Calculated properties

According to BEEF-vdW, on RPBE's structures, the (0001) surface of Zr2AlC MAX phase in P63/mmc has an adsorption energy of CO by BEEF-vdW of -2.78 eV. According to BEEF-vdW, on RPBE's structures, the (100) face of monoclinic Sc2Zr3Ge4 in P2_1/c has an adsorption energy of CO by BEEF-vdW of -1.59 eV. At the BEEF-vdW, on RPBE's structures level, the (0001) face of Ta3AlC2 MAX phase (slab: large) shows an adsorption energy of CO by BEEF-vdW of -2.40 eV. At the BEEF-vdW, on RPBE's structures level, the (210) face of orthorhombic HfMoGe in Pnma shows an adsorption energy of CO by BEEF-vdW of -1.99 eV.